formula  symmetry  case  method  remark  Fermi contact term of the ¹¹⁹Sn hyperfine interaction [MHz]  anisotropic part (A∥ − a)/2 of the ¹¹⁹Sn hyperfine interaction [MHz]
rutile tin dioxide  P42/mnm, #136  N incorporated on the O sublattice (N_O), charge +3, spin 1, about C1 symmetry, nucleus: Sn with 5 O at 1.97 to 2.07 Å, 2.56 Å from the atom with the most spin  HSE06  this charge is never the stable one; the isotropic part lacks core polarization  82.5  -5.54